Calculated properties

PBEsol run on ScFe5 (P6/mmm), +3% shear strain between [1-100] and [11-20] finished: total magnetic moment per atom = 1.4 μB per atom
r²SCAN run on CGd2N2O2 (No. 164), on the lattice of Ho2CN2O2 finished: total magnetic moment per atom = 2.0 μB per atom